Experimentally, C (Fd-3m) has a band gap of 5.33 eV (diamond).
Q: What does HSE06 give for diamond (carbon)?
A: The theoretical bandgap energy is 5.37 eV.

Task: estimate the LAK result for Cl on the P site (ClP) in Ti₅SbP₂ (space group I4/mcm) (x_Cl = 25%).
Answer: density of states within about 0.4 eV of the Fermi energy 0.540 states/eV per atom

Task: estimate the PBEsol result for the (110) surface plane of CoNi₄ (space group I4/m) (7.8 Å thick film).
Answer: WF 4.56 eV

Task: estimate the r2SCAN+D3(BJ) result for the (10-10) surface plane of Sc₂Pd₃Al (space group P-3m1) (7.8 Å thick film).
Answer: WF 3.80 eV

Q: What does HSEsol give for Na₄BaAs₂ (space group R-3m)?
A: The conduction-band effective mass is 0.11 m_e.

Q: What does PBEsol give for the (100) surface plane of CaTaNO₂ (space group I4/mcm) (8.1 Å thick film)?
A: The E_vac − E_VBM is 5.03 eV.

Q: What does r2SCAN+rVV10 give for S on the Cl site (SCl) (site 2 of 4) in GaAlCl₄ (gallium(I) tetrachloroaluminate) (space group P2₁/c) (1 of 16 replaced) (remark: doubtful: the result may have an error that comes from the set-up or the analysis)?
A: The largest on-site spin moment is 0.273 μB.

Task: estimate the rev-vdW-DF2 result for Sr₂Ir (space group Fm-3m) (remark: doubtful: it includes the strain energy of another functional's geometry).
Answer: ΔEf -0.05 eV per atom

Task: estimate the PET-MAD-S 1.6 (machine-learned potential) result for a neutral Al-on-Nb antisite in Ti2NbAl9 (space group I4/mmm) (48-atom cell, from the pure elements).
Answer: defect formation energy 2.52 eV

Task: estimate the r2SCAN result for Sn on the vanadium site (Sn_V) (12-fold site) in V₃B₂ (space group P4/mbm) (1 of 18 replaced).
Answer: density of states within about 0.4 eV of the Fermi energy 0.377 states/eV per atom

Task: estimate the MACE-MPA-0 (machine-learned potential) result for Ni substituting for Mo in γ-MoC (space group P-6m2) (1 in 18).
Answer: energy of substitution 2.29 eV

Task: estimate the r2SCAN result for the (101) surface plane of La₂BiTe (space group I4₁/amd) (11.6 Å thick film).
Answer: ⟨dNN⟩ 3.176 Å, film thickness (nucleus to nucleus) 10.54 Å and shortest interatomic distance 3.086 Å

Task: estimate the LDA result for the (100) surface plane of PbSn₄S₅ (space group I4) (18.3 Å thick film).
Answer: electron affinity (EA) 3.78 eV

Q: What does PET-OMat-S (machine-learned potential) give for a neutral Y-on-Pt antisite in YRhPt (space group Imma) (36-atom cell, from the pure elements)?
A: The defect formation energy is 1.88 eV.

Task: estimate the r2SCAN+SOC result for neutral antisite Mg on the Ba sublattice (MgBa) in BaMgAu (space group P31m) (27-atom supercell).
Answer: density of states within about 0.4 eV of the Fermi energy 0.596 states/eV per atom

Task: estimate the HSE06 result for the (001) surface plane of SrRh₂As₂ (space group P2₁/c) (8.4 Å thick film).
Answer: theoretical bandgap energy 0.00 eV

Q: What does r2SCAN give for the (10-10) surface plane of La₆IrSn₂ (space group P-62m) (22.0 Å thick film)?
A: The density of states within about 0.2 eV of the Fermi energy is 0.990 states/eV per atom.

Q: What does r2SCAN give for the (100) surface of Ta3Al2 (space group P4/mbm) (10.4 Å film)?
A: The γ_surf is 2.89 J/m^2.

Task: estimate the r2SCAN+D3(BJ) result for Bi on the vanadium site (Bi_V) in alpha-zinc orthovanadate (1 of 4 replaced).
Answer: energy of substitution 6.81 eV

Q: What does r2SCAN give for the (10-10) surface of Hf4CN3 (space group P-3m1) (13.6 Å film)?
A: The WF is 3.57 eV.

Q: What does HSE06 give for Cu₂Al₂S₂TeSe (space group Pm)?
A: The theoretical bandgap energy is 1.08 eV.

Q: What does LDA give for V substituting for Ti in half-Heusler TiPtGe (space group F-43m) (1 in 8) (remark: doubtful: the moment doesn't fit the electron count, so bands are partly filled on this k-mesh)?
A: The total spin magnetic moment of the cell is 0.777 μB and the largest on-site spin moment is 0.803 μB.

Task: estimate the r2SCAN result for Ga on the Si site (GaSi) in CaIrO3-type magnesium metasilicate (1 of 6 replaced).
Answer: total spin magnetic moment of the cell 1 μB and largest on-site spin moment 0.106 μB

Task: estimate the r2SCAN result for Bi on the Zn site (BiZn) in Ca₅ZnO₆ (space group C2/m) (1 of 4 replaced).
Answer: theoretical maximum gap around the Fermi energy 3.352 eV and theoretical energy gap between occupied and unoccupied states 0.000 eV